Calculated properties

r2SCAN meta-GGA run on Al2ThLa8SrN5 [#123] finished: formation energy from the elements = -1.02 eV/atom
r2SCAN meta-GGA run on Co3IrPd2 [Amm2] finished: formation energy from the elements = 0.07 eV/atom
r2SCAN meta-GGA run on NaLiTlMgSbSe4 [P63mc] finished: formation energy from the elements = -0.95 eV/atom
r2SCAN meta-GGA run on ScNiB4 [I4/mmm] finished: formation energy from the elements = -0.53 eV/atom
r2SCAN meta-GGA run on Mg2CaPN [#74] finished: formation energy from the elements = -1.00 eV/atom
r2SCAN meta-GGA run on Ta2Si3As [#129] finished: formation energy from the elements = -0.45 eV/atom
r2SCAN meta-GGA run on W4KN6 [#187] finished: formation energy from the elements = -0.51 eV/atom
r2SCAN meta-GGA run on Zr2N2Te [Immm] finished: formation energy from the elements = -1.64 eV/atom
r2SCAN meta-GGA run on titanium diphosphate [#14] finished: formation energy from the elements = -2.69 eV/atom
r2SCAN meta-GGA run on TiAg3Cl6 [#163] finished: formation energy from the elements = -1.14 eV/atom
rev-vdW-DF2 run on MgAl2Te4 [P63mc] finished: formation energy from the elements = -0.54 eV/atom
r2SCAN+U run on Cr3Tl2O12 [#60] finished: formation energy from the elements = -1.38 eV/atom
r2SCAN meta-GGA run on AlTlRbCsS4 [#5] finished: formation energy from the elements = -1.11 eV/atom
r2SCAN+rVV10 run on Li2C2 [Immm] finished: formation energy from the elements = -0.07 eV/atom [experimental value: formation enthalpy -14.2 kcal/mol (orthorhombic)]
r2SCAN meta-GGA run on Co3FeMnSi [#156] finished: formation energy from the elements = -0.37 eV/atom
r2SCAN meta-GGA run on SrSiC3 [P6/mmm] finished: formation energy from the elements = -0.20 eV/atom
DFT-LDA run on Mg2As2O7 [P21/c] finished: formation energy from the elements = -2.13 eV/atom
r2SCAN+rVV10 run on Bi6Sr4Se13 [#11] finished: formation energy from the elements = -1.12 eV/atom
r2SCAN+rVV10 run on BiMgCs [#129] finished: formation energy from the elements = -0.64 eV/atom
r2SCAN+rVV10 run on CoNb2S6 [P-3m1] finished: formation energy from the elements = -0.92 eV/atom
r2SCAN meta-GGA run on Ni3NbZrSi [#160] finished: formation energy from the elements = -0.54 eV/atom
HSEsol run on RuCo14Sr8LiO32 [#6] finished: formation energy from the elements = -1.85 eV/atom
r2SCANh run on Sn2Ga14In13P27 [#146] finished: formation energy from the elements = -0.40 eV/atom
r2SCAN meta-GGA run on CaYMg17 [R3m] finished: formation energy from the elements = -0.03 eV/atom
r2SCAN meta-GGA run on beta-zinc pyrovanadate [#12] finished: formation energy from the elements = -2.22 eV/atom
HSE06+D3 run on 3R-zirconium(II) chloride [#160] finished: formation energy from the elements = -1.94 eV/atom [experimental value: ZrCl2 (phase not stated): formation enthalpy -520 kJ/mol, or -1.8 eV/atom]
optB86b-vdW run on tantalum(IV) telluride [#167] finished: formation energy from the elements = -0.30 eV/atom
r2SCAN meta-GGA run on Ti8Pt8Si7Sb [F-43m] finished: formation energy from the elements = -1.00 eV/atom
HSE06 hybrid DFT run on ordered Ag2AuIn1.5Ga1.5O6 [#12] finished: formation energy from the elements = -1.11 eV/atom
r2SCAN+rVV10 run on Bi2Sr9Te6 [#14] finished: formation energy from the elements = -1.74 eV/atom
rev-vdW-DF2 run on KSbO3 [R-3] finished: formation energy from the elements = -1.71 eV/atom
HSE06 hybrid DFT run on V3CuPb4O12 [#147] finished: formation energy from the elements = -1.82 eV/atom